SiH4 adsorbed on amorphous Si3N4 (NH2: 4.3 nm⁻², NH: 4.3 nm⁻²), molecular adsorbate, areal density 0.86 nm⁻²
functional: r²SCAN+rVV10
remark: one small patch, and a learned potential made the glass; the surface is metastable, as it has a lower form
shortest nonbonded distance from adsorbate Si to surface N: 2.93 Å
largest change in Si-H bond length on adsorption: 0.018 Å

antipolar orthorhombic (Pbca) Hf0.5Zr0.5O2 with Be on 9.38% of the cation sites and compensating vacancies on 4.69% of the O sites, stress-free, one quasi-random Zr15Hf14Be3O61 cell
functional: DFT (PBEsol)
remark: not checked against measurements
shortest edge of the pseudocubic cell: 5.039 Å
middle edge of the pseudocubic cell: 5.063 Å
longest edge of the pseudocubic cell: 5.194 Å

InGaZnO4 in the amorphous state, O atom (bonded to 1 Ga and 3 Zn at 1.84 to 2.22 Å), defect-free, melt-quenched sample 5
functional: HSE06 on r²SCAN geometries
remark: such values missed their lab check; a learned potential made the glass
quadrupole coupling C_Q of ¹⁷O: -2.39 MHz

H abstraction from adsorbed AlH2(N(CH3)2), giving AlH(N(CH3)2)* + H*, on Al-terminated Al3Ti(110)
functional: optB88-vdW//rev-vdW-DF2
remark: the same calculation in rev-vdW-DF2 missed its lab check
activation barrier from the adsorbed reactant: 0.41 eV
energy of the transition state relative to the gas-phase reactant: -1.81 eV

cubic niobium carbide (Fm-3m, #225), neutral Nb vacancy
functional: PBEsol on r²SCAN geometries
remark: not checked against measurements; the ideal crystal is unstable in this method
formation energy (against bulk Nb): 4.94 eV

the reaction AlCl* → Al* + Cl* on Al/Ni-terminated NiAl(110)
functional: RPBE//rev-vdW-DF2
remark: the saddle has no imaginary mode on a rigid slab
activation barrier from the adsorbed reactant: 1.47 eV
energy of the transition state relative to the gas-phase reactant: -0.54 eV

amorphous Al2O3 with 7.2 OH/nm², reaction C6H5O* + H* → phenol at a full inhibitor layer of phenol (bound by phenol + OH* → C6H5O* + H2O; 3.6 per nm²), lateral cell area: 1.11 nm²
functional: transition-state theory on rev-vdW-DF2//r²SCAN+rVV10
remark: r2SCAN+rVV10 missed its lab check on layers' densities and losses; one patch of a glass that a learned potential made; the loss may only thin the layer; the slab has a lower form
log10 of the net rate per site in s⁻¹, ignoring competing reactions (150 °C): 7.0
log10 of the net rate per site in s⁻¹, ignoring competing reactions (250 °C): 8.5
log10 of the net rate per site in s⁻¹, ignoring competing reactions (350 °C): 9.2
log10 of the net rate per site in s⁻¹, ignoring competing reactions (450 °C): 9.7

loss of a C atom from CH2C* to give CH2* + C* on an Al-terminated θ-CuAl2(001) slab
functional: harmonic transition-state theory on optB88-vdW//rev-vdW-DF2
remark: the same calculation in rev-vdW-DF2 missed its lab check on barriers
log10 of the forward rate constant in s⁻¹ (200 °C): -3.7
log10 of the forward rate constant in s⁻¹ (300 °C): -0.8
log10 of the forward rate constant in s⁻¹ (400 °C): 1.3
log10 of the backward rate constant in s⁻¹ (300 °C, per site at unit coverages): -2.7

Al-doped polar orthorhombic HfO2 (Pca2₁) with Al on 6.25% of cation sites and charge-compensating vacancies on 1.56% of O sites, uniform cation-plane-crossing switching path through Pbcm (oxygen crosses), (001) film, ε_biax = +1%, one quasirandom Hf30Al2O63 cell
functional: DFT (LDA)
remark: not checked against measurements
switching barrier: 156.2 meV per formula unit
energy of the reversed state relative to the start, with the dopants left in place: 12.2 meV per formula unit
spontaneous polarization (half the charge switched along c): 71.4 μC/cm²

bare TiN(100) surface, surface Ti atom (bonded to 5 N, and to N of the adsorbate; 0.1 Å below the adsorbate-free surface's top heavy atom) beside reacted N2O (split into N2 (on Ti) and O (on Ti)), coverage 0.86 × 10¹⁴ cm⁻²
functional: RPBE ΔSCF on r²SCAN+rVV10 geometries
remark: its lab check passed, but had no case like this; its calibration, in a metal, may not carry over; other products may be lower
core-level Ti 2p3/2 binding energy (from the Fermi level, calibrated to one measured line): 454.74 eV

perovskite polymorph of SrTiO3, C2/m film in (111) orientation, strained -3% along both in-plane directions, a ≤ b ≤ c in the pseudocubic basis
functional: DFT (LDA)
remark: not checked against measurements
lattice constant a: 3.793 Å
lattice constant b: 3.814 Å
lattice constant c: 3.814 Å
volume per formula unit: 55.08 Å³
mean bond angle at the anions that join octahedra: 167.8 degrees
largest deviation of a cell angle from 90°: 2.3 degrees

gas-phase reaction Zr(NEt2)4 → ZrH(NEt2)3 + EtN=CHMe
functional: PBE0-D3(BJ)
magnitude of the transition state's imaginary frequency: 101 cm-1
C-H distance in the transition state (breaking bond): 2.002 Å
Zr-N distance in the transition state (breaking bond): 2.481 Å
Zr-H distance in the transition state (forming bond): 1.952 Å

bare Ge(100) in the p(2×2) buckled-dimer reconstruction, C atom (in C9H24HfN3; bonded to 3 H and N; one of 3 alike) of the adsorbed product of the step Hf(NEtMe)4 → Hf(NEtMe)3* + NEtMe*, coverage 0.78 × 10¹⁴ cm⁻²
functional: PBEsol ΔSCF on r²SCAN+rVV10 geometries
remark: its lab check passed, but had no case like this; the product may have lower forms
core-level C 1s binding energy (from the vacuum level of the adsorbate-free surface, calibrated to one measured line): 290.42 eV

a-In–Ga–Zn–O with cation ratio In:Ga:Zn = 2:1:2, O atom (bonded to 2 In, 1 Ga and 1 Zn; 3.01 Å from the defect) at an O vacancy holding two H (charge +2; as one H on metal and a hydroxyl; the missing O was bonded to 3 In and 1 Ga; nearest metals Ga at 1.8 Å, In at 2.3 Å, In at 2.5 Å, In at 2.5 Å and Ga at 3.6 Å)
functional: DFT (r2SCAN)
remark: not checked against measurements; a learned potential made the glass; without the cell's charged background, about 0.2 eV higher per unit of positive charge; with the core hole its sign may differ
initial-state O 1s binding-energy shift (relative to its element's mean in the defect-free film): 0.50 eV
initial-state O 1s binding-energy shift (relative to the same atom without the defect): 0.09 eV

c-silicon, interstitial F atom next to an interstitial O atom, energetically preferred configuration in each charge state
functional: hybrid DFT (HSE06)
change in formation energy at a hydrostatic volume change of -1.5% (charge -1, Fermi level at the valence band top): 132 meV
change in formation energy at a hydrostatic volume change of +1.5% (charge -1, Fermi level at the valence band top): -129 meV
change in formation energy at -2% biaxial strain in the (001) plane in the most favourable orientation (charge -1, Fermi level at the valence band top): 124 meV
change in formation energy at +2% biaxial strain in the (001) plane in the most favourable orientation (charge -1, Fermi level at the valence band top): -386 meV
change in formation energy at -1% strain under uniaxial stress along [110] in the most favourable orientation (charge -1, Fermi level at the valence band top): -81 meV
change in formation energy at +1% strain under uniaxial stress along [110] in the most favourable orientation (charge -1, Fermi level at the valence band top): -149 meV

a-In–Ga–Zn–O with cation ratio In:Ga:Zn = 2:1:3, Ga atom (bonded to 5 O; 2.75 Å from the defect) at interstitial H (charge +1; as a hydroxyl; nearest metals Zn at 2.3 Å, In at 2.3 Å, Zn at 2.4 Å, Ga at 2.7 Å and Zn at 3.0 Å)
functional: DFT (r2SCAN)
remark: such values missed their lab check; a learned potential made the glass
quadrupole coupling C_Q of ⁷¹Ga: -20.8 MHz
field-gradient asymmetry η: 0.33